| Crystal | Space group | Case | Method | Remark | Result |
|---|---|---|---|---|---|
| V3Mn3Pb2 | Pm | - | revPBE | doubtful | electronic density of states near the Fermi level (within about 0.2 eV) 0.750 states/eV per atom; spin polarization near E_F 19.79 %; largest local magnetic moment (spin contribution) 2.296 μB |
| PdNi3In2 | P-6m2, hexagonal | -1.5% equibiaxial strain in (0001), other strain components zero | DFT (PBE) | - | electronic density of states near the Fermi level (within about 0.2 eV) 0.806 states/eV per atom |
| HfZr2TiO8 | P-4m2 | - | DFT (PBE) | - | calculated energy band gap 2.31 eV |
| ReAsBr | P-6m2, hexagonal | at the lattice parameters of RePBr | rVV10 | - | mean nearest-neighbour (NN) spacing 2.609 Å; average of the 3 shortest interatomic distances from the As site 2.541 Å |
| ordered Hf0.25Zr0.25Ti0.5N | Pmmm, orthorhombic | (010) in-plane biaxial strain of +0.8% | SevenNet-l3i5 (machine-learned potential) | - | V/N 11.1 Å3/atom |
| DyPtBi | F-43m | +3.6% biaxial strain in the (001) plane, other dimensions held | DFT (PBEsol) | - | mean nearest-neighbour (NN) spacing 2.955 Å; shortest Dy nearest-neighbour distance 2.955 Å; longest center-to-vertex distance in the Dy coordination polyhedron 2.955 Å |
| FeLa2BiO6 | R-3, rhombohedral | uniaxially strained by +1.6% along [1-100] | rSCAN | - | largest local magnetic moment (spin contribution) 4.085 μB |
| SrZrC4 | C2/m | - | DFT (PBEsol) | - | a-axis length 7.294 Å; unit-cell parameter b 3.561 Å; lattice parameter c 7.176 Å; density 4.580 g/cm³; mean nearest-neighbour (NN) spacing 1.690 Å; angle between the a and c axes of the conventional cell 118.0 deg |